Compound  Space group  Case  Method  Remark  ¹⁷⁷Hf principal hyperfine coupling constant (smallest in magnitude) [MHz]  Hafnium-177 hyperfine interaction tensor eigenvalue with the middle absolute value [MHz]  Hafnium-177 hyperfine interaction tensor eigenvalue farthest from zero [MHz]
monoclinic HfO2  P21/c  F on O's site next to Y on Hf's site, charge +1, spin 1/2, on the O site with 3 Hf at a mean 2.08 Å, about C1 symmetry, nucleus: Hf with 7 O at 2.06 to 2.18 Å, 2.13 Å from the atom with the most spin  HSE  the isotropic part lacks core polarization  -19.1  -21.1  -22.0